First-principles data

DFT-r2SCAN run on V_O + N near the interface of a-Al₂O₃ on a-InGaZnO₄, distance from interface 2 into the amorphous Al₂O₃: 1.4 Å (remark: one site in one model; one charge is only metastable; the glass itself may hold the carrier; the same calculation in HSE06 missed its lab check) finished: defect level (+1/0) above EV of a-InGaZnO₄ = -0.21 eV
LAK + Boltzmann transport with a constant mean free path run on B2 YAu (Pm-3m), r2SCAN structure (remark: not checked against measurements) finished: three-axis average of the transverse orbital MR at a field-mean free path product of 100 T nm = 0.72 %, three-axis average of the transverse orbital MR at a field-mean free path product of 1000 T nm = 20 %, longitudinal Lorentz-force magnetoresistance Δρ/ρ0 (three-axis mean, B × mean free path = 100 T nm) = 0.29 %, longitudinal Lorentz-force magnetoresistance Δρ/ρ0 (three-axis mean, B × mean free path = 1000 T nm) = 5.6 %
PBE0-D3(BJ) on r²SCAN+rVV10 geometries run on borophosphosilicate glass (Si₂₈B₆P₄O₇₅, B:P:Si = 3:2:14), reaction B-O + H2O → B-OH + H-O of one molecule with one B-O bond, one site selected for a low-lying product, d(B–O) = 1.36 Å, ∠B–O–Si = 149°, attacked B with 3 O neighbors, leaving O with 1 B and 1 Si (remark: barely checked against measurements; the glass is a bond-switching model; probably about 0.2 eV too low, to judge by coupled cluster on molecules) finished: relative TS energy ΔETS (w.r.t. the gas-phase reactant and guest-free glass) = 0.77 eV, activation energy Ea from the lowest-energy pre-reaction state at the bond = 1.26 eV
r²SCAN + spin-orbit coupling + Boltzmann transport with a constant mean free path run on BaCd₄Pt₂ (P4₂/mnm), r2SCAN-optimized geometry (remark: the same calculation in r2SCAN missed its lab check) finished: Hall carrier concentration nH at 295 K (from the magnitude of the mean RH) = 8.46 ×10²² cm⁻³, Hall mobility μH at 295 K per nanometer of mean free path = 0.390 cm²/(V s)
r²SCAN+rVV10 run on hydroxylated monoclinic ZrO2(-111), with 4.5 bridging OH per nm², reaction O-H* + Hf(MeCp)2Me2 → O-Hf(MeCp)Me2* + MeCpH (Hf(MeCp)2Me2 = dimethylbis(methylcyclopentadienyl)hafnium), 1.33 nm² cell finished: product-state length of the newly formed Hf–O bond = 1.91 Å
transition-state theory on optB88-vdW//r²SCAN+rVV10 run on a-Al₂O₃ slab with 7.2 surface OH per nm², reaction O-H* + MoCl5 → O-MoCl4* + HCl at a full inhibitor layer of methanethiol (bound by MeSH + OH* → CH3S* + H2O; 4.5 per nm²), at a gas pressure of 10 Pa, in a 1.11 nm² simulation cell (remark: not checked against measurements; one patch of a glass that a learned potential made; the slab has a lower form; with estimated vibrations) finished: log10 of the net rate per site in s⁻¹ at 250 °C, ignoring competing reactions = -8.0, log10 of the net rate per site in s⁻¹ at 400 °C, ignoring competing reactions = -6.7, log10 of the net rate per site in s⁻¹ at 550 °C, ignoring competing reactions = -5.9
DFT-PBEsol run on polar Pca2₁ phase of HfO₂ with 12.5 cat.% Sc and 12.5 cat.% Ta, stress-free, Hf₂₄Sc₄Ta₄O₆₄ SQS supercell, one configuration (remark: not checked against measurements) finished: mean optical dielectric constant = 5.28
HSE06 on r²SCAN geometries run on amorphous 3:1:2 indium-gallium-zinc oxide, O atom (bonded to 3 In and 1 Ga; 3.38 Å from the defect) at an O vacancy holding one H (charge -1; as H on metal; the missing O was bonded to 2 In, 1 Ga and 1 Zn; nearest metals Zn at 1.9 Å, Ga at 2.0 Å, In at 2.1 Å, In at 2.4 Å and Ga at 3.4 Å) (remark: such values missed their lab check; a learned potential made the glass; it may ionize in a larger cell; metals trap two of the electrons, and in HSE06 such forms are almost never as stable as charge +1) finished: ¹⁷O quadrupolar coupling constant C_Q = -3.00 MHz
detailed balance with unit sticking on r²SCAN+rVV10//rev-vdW-DF2 run on CH₃CHNCH₃ adsorbate on a Sc/Si-terminated ScSi(010) slab (bulk axes c < a < b) (remark: the same calculation in rev-vdW-DF2 missed its lab check on binding energies; the program warned about an electronic state) finished: log10 k_des(200 °C) in s⁻¹ = -0.2, log10 k_des(300 °C) in s⁻¹ = 2.9, log10 k_des(400 °C) in s⁻¹ = 5.0
DFT-HSE06 run on hexagonal La₂O₃ (P3̄m1), Sb at the La position (Sb_La), lowest formation energy configuration for each q (remark: not checked against measurements) finished: ΔE^f (q = 0, hydrostatic, ΔV/V0 = -1.5%) = -12 meV, ΔE^f (q = 0, hydrostatic, ΔV/V0 = +1.5%) = -1 meV, change in defect formation energy at -2% biaxial strain in the (001) plane for charge state 0 = -90 meV, change in defect formation energy at +2% biaxial strain in the (001) plane for charge state 0 = 40 meV, formation energy at -1% strain under [100] uniaxial stress relative to the unstrained crystal, charge state 0, energetically most favourable orientation = -9 meV, formation energy at +1% strain under [100] uniaxial stress relative to the unstrained crystal, charge state 0, energetically most favourable orientation = 6 meV
DFT-HSE06 run on diamond (C), Geᵢ diffusion, path: the lowest for long-range travel, charge 0 (remark: a change of spin could lower the barrier; the same calculation in r2SCAN missed its lab check) finished: lowest eigenvalue of the saddle-point elastic dipole tensor relative to the orientation-averaged ground state (positive for lattice expansion) = -41.2 eV, intermediate principal value of the saddle-point elastic dipole tensor relative to the orientation-averaged ground state (positive = expansive) = 13.9 eV, largest eigenvalue of ΔPij = Pij(saddle) − ⟨Pij(ground state)⟩ averaged over orientations (positive for lattice expansion) = 37.3 eV
HISS run on near-interface H interstitial in nitrided SiO₂/4H-SiC on the polar faces, 4.9 Å into the 4H-SiC from interface 1, the Si face, (0001), of 4H-SiC against nitrided SiO2, bonded to 1 C + 1 Si at charge +1, bonded to 4 Si at charge -1 (remark: one site in one model; a metastable level in HSE06; its depth differs with its charge; the same calculation in HSE06 missed its lab check) finished: (0/-1) charge transition level above the VBM of 4H-SiC = 1.49 eV
DD-PBE0 on HSE06 geometries run on zinc-blende AsGa, missing Ga atom (v_Ga), charge -1, spin 1, about C3v symmetry, nucleus: Ga with 4 As at 2.46 to 2.48 Å, 2.46 Å from the atom with the most spin, mean of 6 alike (remark: probably depends on the cell's size) finished: atomic spin population (Voronoi partitioning) = 0.024 electrons
rev-vdW-DF2 run on CF₄/W(110) adsorption system (remark: this method missed its lab check on binding energies) finished: adsorption Gibbs free energy ΔG_ads(T, p) at T = 200 °C and p = 10 Pa, harmonic approximation = 0.90 eV, adsorption Gibbs free energy ΔG_ads(T, p) at T = 300 °C and p = 10 Pa, harmonic approximation = 1.10 eV, adsorption Gibbs free energy ΔG_ads(T, p) at T = 400 °C and p = 10 Pa, harmonic approximation = 1.30 eV
ωB97X-D3(BJ) run on gaseous Ni(EtCp)(OH)⁻, doublet, anion of: (ethylcyclopentadienyl)(hydroxo)nickel finished: Hirshfeld charge on Ni = 0.03 e, Hirshfeld partial charge on the C5H4Et ligand = -0.61 e, q_Hirshfeld(OH) = -0.42 e, Hirshfeld spin on Ni = 0.91, Hirshfeld spin population on the ethylcyclopentadienyl ligand = 0.04, Hirshfeld spin density on the hydroxide ligand = 0.05
transition-state theory on rev-vdW-DF2//r²SCAN+rVV10 run on bare (0001) face of ruthenium, reaction Hf(MeCp)2Me(OMe) → Hf(MeCp)2(OMe)* + Me* (Hf(MeCp)2Me(OMe) = methoxo(methyl)bis(methylcyclopentadienyl)hafnium) at a full inhibitor layer of ethanol (bound by EtOH → C2H5O* + ½ H2; 5.7 per nm²), at a gas pressure of 10 Pa, in a 1.57 nm² simulation cell (remark: not checked against measurements; a product has no bond to the surface, and might desorb; an unconfirmed saddle; the inhibitors move aside, over an unknown barrier; the product can fall back, so it assumes a further step that takes 1 s; with estimated vibrations) finished: log10 of the net rate per site in s⁻¹ at 150 °C, ignoring competing reactions = -28.4, log10 of the net rate per site in s⁻¹ at 250 °C, ignoring competing reactions = -23.9, log10 of the net rate per site in s⁻¹ at 350 °C, ignoring competing reactions = -22.1
rev-vdW-DF2 run on the reaction Si(CH3)2(CHCH2)* → Si(CH3)(CHCH2)* + CH3* on Cu(111) finished: transition-state Si–C bond length for the bond being broken = 3.48 Å, magnitude of the TS imaginary frequency with the slab atoms held fixed = 22 cm^-1, net Bader charge of the adsorbate at the transition state = -0.18 e, zero-point vibrational energy correction to the forward reaction barrier = -0.10 eV
HSE06 on r²SCAN+rVV10 geometries run on rocksalt MgO/BeO (001) superlattice, 4 and 2 cation planes in turn, stress-free, space group Pmn21 (remark: not checked against measurements; the rock-salt cell is probably only metastable) finished: theoretical band gap = 6.4 eV
optB88-vdW//rev-vdW-DF2 run on an adlayer of MoCp on Si-terminated hexagonal MoSi2(10-11), 1.78 nm² cell (remark: not checked against measurements; the surface itself rearranges) finished: E_f per adsorbate at 3.4 nm⁻² (average, referenced to Mo(s), CH₄(g) and H₂(g)) = 4.44 eV, E_f per adsorbate at 4.5 nm⁻² (average, referenced to Mo(s), CH₄(g) and H₂(g)) = 5.11 eV
optB88-vdW//r²SCAN+rVV10 run on a-HfO₂ slab with 6.7 surface OH per nm², reaction GeH4 → GeH3* + H* (with the H going to the surface's O), simulation cell cross-section 1.19 nm² (remark: not checked against measurements; one patch of a glass that a learned potential made; other bonds change too) finished: reaction energy to the adsorbed products, relative to the separated reactants = 0.37 eV
rev-vdW-DF2 run on SiI₃(ads) on Ti₅Si₃(0001) with Si/Ti termination (remark: this method missed its lab check; the program warned about an electronic state; some starts fell apart, so it may be short-lived) finished: formation energy relative to HI(g), SiH₄(g) and H₂(g) = -5.54 eV
DD-PBE0 run on N_O defect in a-In-Ga-Zn-O with a cation ratio of In:Ga:Zn = 5:1:6, at an O site originally bonded to Zn at 1.97 Å, In at 2.05 Å, In at 2.12 Å, Zn at 2.33 Å, Fermi level at the conduction band minimum, against ½N2 and ½O2 (remark: a learned potential made the glass; not checked against measurements, and a related check on crystals missed; one site in one model) finished: ΔEf (charge +1) = 5.54 eV, ΔEf (charge -1) = 3.59 eV
r²SCAN with HSE06 band edges run on rutile O₂Sn (P4₂/mnm), Mo in an interstitial position (Moᵢ), under the most favourable growth conditions for the dopant, Δμ_Mo = -0.73 eV relative to the elemental phase (remark: a lower state may be missing; an unsure finite-size correction; not checked against measurements) finished: formation energy at the VBM for charge state +3 = -3.38 eV, energy of defect formation with the Fermi level at the gap centre = 0.89 eV
r²SCAN+rVV10 run on bare TiN(100), inhibitor layer of butanal (bound by butanal → C4H7O* + ½ H2), 1.78 nm² cell (remark: this method missed its lab check on layers' densities and losses) finished: reaction energy per additional molecule on increasing the coverage from 0 to 0.6 nm⁻² = -1.50 eV, reaction energy per additional molecule on increasing the coverage from 0.6 to 1.1 nm⁻² = -1.58 eV, reaction energy per additional molecule on increasing the coverage from 1.1 to 2.2 nm⁻² = -1.62 eV, reaction energy per additional molecule on increasing the coverage from 2.2 to 2.8 nm⁻² = -1.50 eV, reaction energy per additional molecule on increasing the coverage from 2.8 to 3.9 nm⁻² = -1.36 eV, reaction energy per additional molecule on increasing the coverage from 3.9 to 4.5 nm⁻² = -0.96 eV